Simulation summary

formula; method; remark; result
non-crystalline Co₀.₄₂Fe₀.₂₃Si₀.₁₄B₀.₂₁; DFT (r2SCAN); a learned potential made the glass; "harmonic heat capacity (100 K) 0.223 J/(g K); harmonic heat capacity (150 K) 0.331 J/(g K); harmonic heat capacity (200 K) 0.402 J/(g K); harmonic heat capacity (250 K) 0.447 J/(g K); harmonic heat capacity (300 K) 0.477 J/(g K); harmonic heat capacity (400 K) 0.513 J/(g K)"
amorphous Fe51B26Co12P11; DFT (r2SCAN); a learned potential made the glass; "harmonic heat capacity (500 K) 0.551 J/(g K); harmonic heat capacity (600 K) 0.564 J/(g K)"
AlTiBSiOx glass (Al:Ti:B:Si = 31:24:23:22); r2SCAN+rVV10; a learned potential made the glass; "harmonic heat capacity (100 K) 0.271 J/(g K); harmonic heat capacity (150 K) 0.427 J/(g K); harmonic heat capacity (200 K) 0.557 J/(g K); harmonic heat capacity (250 K) 0.665 J/(g K); harmonic heat capacity (300 K) 0.754 J/(g K); harmonic heat capacity (400 K) 0.884 J/(g K)"
glassy Al₀.₇₄Si₀.₂₆O₁.₆₃; r2SCAN+rVV10; a learned potential made the glass; "harmonic heat capacity (100 K) 0.234 J/(g K); harmonic heat capacity (150 K) 0.402 J/(g K); harmonic heat capacity (200 K) 0.549 J/(g K); harmonic heat capacity (250 K) 0.672 J/(g K); harmonic heat capacity (300 K) 0.771 J/(g K); harmonic heat capacity (400 K) 0.913 J/(g K)"
amorphous Si5Te50S45; r2SCAN+rVV10; a learned potential made the glass; "harmonic heat capacity (500 K) 0.304 J/(g K); harmonic heat capacity (600 K) 0.307 J/(g K)"
glassy Sn₀.₅₁Ga₀.₃₉Zn₀.₁O₁.₇₀₅; r2SCAN+rVV10; a learned potential made the glass; "harmonic heat capacity (100 K) 0.173 J/(g K); harmonic heat capacity (150 K) 0.259 J/(g K); harmonic heat capacity (200 K) 0.327 J/(g K); harmonic heat capacity (250 K) 0.379 J/(g K); harmonic heat capacity (300 K) 0.417 J/(g K); harmonic heat capacity (400 K) 0.466 J/(g K)"
amorphous Ge44As21Se35; r2SCAN+rVV10; a learned potential made the glass; "harmonic heat capacity (100 K) 0.223 J/(g K); harmonic heat capacity (150 K) 0.271 J/(g K); harmonic heat capacity (200 K) 0.294 J/(g K); harmonic heat capacity (250 K) 0.306 J/(g K); harmonic heat capacity (300 K) 0.313 J/(g K); harmonic heat capacity (400 K) 0.321 J/(g K)"
glassy Ta₀.₅₂Ge₀.₄₈O₂.₂₆; r2SCAN+rVV10; a learned potential made the glass; "harmonic heat capacity (500 K) 0.427 J/(g K); harmonic heat capacity (600 K) 0.444 J/(g K)"
glassy BAlSiOxNy (B:Al:Si = 47:33:20, O:N = 55:45); r2SCAN+rVV10; a learned potential made the glass; "harmonic heat capacity (100 K) 0.235 J/(g K); harmonic heat capacity (150 K) 0.400 J/(g K); harmonic heat capacity (200 K) 0.552 J/(g K); harmonic heat capacity (250 K) 0.684 J/(g K); harmonic heat capacity (300 K) 0.798 J/(g K); harmonic heat capacity (400 K) 0.973 J/(g K)"
glassy SiAlOxNy (Si:Al = 72:28, O:N = 49:51); r2SCAN+rVV10; a learned potential made the glass; "harmonic heat capacity (500 K) 0.973 J/(g K); harmonic heat capacity (600 K) 1.04 J/(g K)"
glassy SiMgOxNy (Si:Mg = 72:28, O:N = 60:40); r2SCAN+rVV10; a learned potential made the glass; "harmonic heat capacity (500 K) 0.993 J/(g K); harmonic heat capacity (600 K) 1.06 J/(g K)"
amorphous Sb16Te76Se8; r2SCAN+rVV10; a learned potential made the glass; "harmonic heat capacity (100 K) 0.173 J/(g K); harmonic heat capacity (150 K) 0.188 J/(g K); harmonic heat capacity (200 K) 0.194 J/(g K); harmonic heat capacity (250 K) 0.197 J/(g K); harmonic heat capacity (300 K) 0.199 J/(g K); harmonic heat capacity (400 K) 0.201 J/(g K)"
glassy Al₀.₇Hf₀.₂₃Nb₀.₀₇O₁.₆₈₅; r2SCAN+rVV10; a learned potential made the glass; "harmonic heat capacity (100 K) 0.158 J/(g K); harmonic heat capacity (150 K) 0.263 J/(g K); harmonic heat capacity (200 K) 0.355 J/(g K); harmonic heat capacity (250 K) 0.429 J/(g K); harmonic heat capacity (300 K) 0.486 J/(g K); harmonic heat capacity (400 K) 0.564 J/(g K)"
non-crystalline Fe₀.₇B₀.₀₆P₀.₁₇C₀.₀₇; DFT (r2SCAN); a learned potential made the glass; "harmonic heat capacity (500 K) 0.514 J/(g K); harmonic heat capacity (600 K) 0.523 J/(g K)"
glassy In₀.₁₈As₀.₂Se₀.₆₂; r2SCAN+rVV10; a learned potential made the glass; "harmonic heat capacity (500 K) 0.290 J/(g K); harmonic heat capacity (600 K) 0.291 J/(g K)"
TiLaNbOx glass (Ti:La:Nb = 48:32:20); r2SCAN+rVV10; a learned potential made the glass; "harmonic heat capacity (100 K) 0.199 J/(g K); harmonic heat capacity (150 K) 0.300 J/(g K); harmonic heat capacity (200 K) 0.376 J/(g K); harmonic heat capacity (250 K) 0.433 J/(g K); harmonic heat capacity (300 K) 0.475 J/(g K); harmonic heat capacity (400 K) 0.528 J/(g K)"